Computed values

## titanium aluminum nitride (Ti2AlN) (space group P63/mmc), F at a vacancy trap on the N sublattice
DFT-r2SCAN results
remark: not checked against measurements
log10 of the vacancies per host atom needed to trap half of the F (100 °C): -15.4
log10 of the vacancies per host atom needed to trap half of the F (400 °C): -8.7
log10 of the vacancies per host atom needed to trap half of the F (800 °C): -5.6

## tantalum boride (TaB2) (space group P6/mmm), F at a vacancy trap on the B sublattice
r²SCAN+rVV10 on rescaled r²SCAN geometries results
remark: not checked against measurements; the real crystal is probably full of vacancies, unlike this ideal one
log10 of the vacancies per host atom needed to trap half of the F (100 °C): -25.4
log10 of the vacancies per host atom needed to trap half of the F (400 °C): -14.4
log10 of the vacancies per host atom needed to trap half of the F (800 °C): -9.3